Calculated properties

crystal & space group & system & functional & remark & EA [eV] & expt. \\
\hline
MgO2Zn & Pmmn, #59 & (0 1 0) surface plane, t_film = 8.5 Å & DFT-PBEsol & - & 2.98 & - \\
GeSe2Sn & Pmc21, #26 & ultrathin sheet, 3L & DFT-r2SCAN & doubtful & 4.37 & - \\
AgReO4 & I41/a & (001) surface, 5.8 Å film & DFT-PBE & - & 5.00 & - \\
ZrPI & - & neutral Zr vacancy in a sheet, 36-atom cell & PBE0@PBE & doubtful & 4.27 & - \\
Ga2PAs & - & (100) film, about 8 Å thick ({11-20} on the underlying hexagonal axes), with Sb for the outermost As & TPSS & - & 3.71 & - \\
Al2PAs & P-4m2 & (100) surface, 17.9 Å film & PBE+D3 & - & 4.43 & - \\
beta-Si3N4 & P63/m & (0001) surface, 5.9 Å film & DFT (LDA) & - & 4.14 & Si3N4 (amorphous): electron affinity = 2.1 eV \\
SnGe & R-3m & (11-20) surface, 8.5 Å film, hydrogen-capped & BLYP & - & 3.74 & - \\
AsGa2Sb & Pmc21, #26 & (0 1 0) surface plane, t_film = 7.3 Å & DFT-PBE & - & 4.09 & - \\
CaGaGeH & P3m1 & (11-20) surface, 8.3 Å film & PBE0@PBE & - & 2.93 & - \\
zinc-blende SiGe & F-43m & (110) surface, 11.9 Å film, hydrogen-capped & DFT-PBE & - & 3.49 & - \\
hexagonal diamond Sn & P63/mmc, #194 & (0001) surface plane, 11.3 Å thick hydrogen-passivated film & rSCAN & - & 4.47 & - \\
γ-NOTa & - & (1 1 0) surface plane, t_film = 11.1 Å & DFT (LDA) & - & 4.56 & - \\
hexagonal Li3P & P63/mmc, #194 & (10-10) surface plane, t_film = 14.6 Å & DFT-PBEsol & - & 3.57 & - \\
Al3As3GaP & Cm, #8 & (0 1 0) surface plane, t_film = 8.0 Å & SCAN & - & 4.17 & - \\
YIn2GaN4 & Cm & (010) surface, 8.9 Å film & HSE06@PBE & - & 3.56 & - \\
NbO4Y & P2/c, #13 & (0 0 1) surface plane, t_film = 10.5 Å & HSE06@PBE & - & 2.87 & - \\
1T-SnSe2 & P-3m1 & sheet, 5 layers & vdW-DF-cx & - & 5.45 & SnSe2 (P-3m1): electron affinity = 5.18 eV (n-type) \\
α-Ga2O3 & R-3c, #167 & (0001) surface plane, t_film = 11.2 Å & DFT-PBEsol & - & 4.08 & Ga2O3 (C2/m): electron affinity = 4 eV \\
GeO4Th & I41/amd, #141 & (1 1 0) surface plane, t_film = 12.8 Å & r2SCAN+D3(BJ) & - & 3.15 & - \\
3R-MoS2 & R3m & sheet, 1 layer & DFT-PBE & - & 4.16 & MoS2 (P63/mmc): electron affinity = 4 eV \\
Bi2Sb2Se3Te3 & Cm, #8 & (0 1 0) surface plane, t_film = 8.4 Å & DFT-PBE & - & 4.07 & - \\
AsBiGa2 & P3m1, #156 & (11-20) surface plane, t_film = 6.5 Å & DFT (LDA) & - & 4.56 & - \\
1T-HfSe2 & - & ultrathin sheet, 2L & HSE06@PBE & - & 4.69 & - \\
AlAs & - & (110) surface slab, thickness ≈ 10 Å, P substituted for the outermost As & rSCAN & - & 4.60 & - \\
low quartz (O2Si) & - & (0001) surface plane, t_film = 7.3 Å & DFT-PBEsol & - & 4.92 & O2Si (amorphous): electron affinity = 0.9 eV (298 K) \\
ScTlS2 & P63/mmc & (11-20) surface, 3.7 Å film & DFT-r2SCAN & - & 3.08 & - \\
LiNbO3-type LiO3Ta & - & (11-20) surface plane, t_film = 10.4 Å & HSE06@PBE & - & 2.58 & - \\
wurtzite InAs & P63mc & (10-10) surface, 14.9 Å film & DFT-PBEsol & - & 4.46 & InAs (zincblende, F-43m): electron affinity = 4.92 eV (298 K) \\
GeHfTe4 & Cmc21, #36 & (1 1 0) surface plane, t_film = 7.7 Å & DFT-PBE & - & 4.29 & - \\
O2Zr & C2/m, #12 & (1 0 0) surface plane, t_film = 6.3 Å & DFT-PBEsol & - & 3.16 & O2Zr (phase not stated): electron affinity = 2.5 eV \\
rh-In2O3 & - & (0001) surface plane, t_film = 4.9 Å & DFT-PBE & - & 4.42 & In2O3 (Ia-3): electron affinity = 4.45 eV \\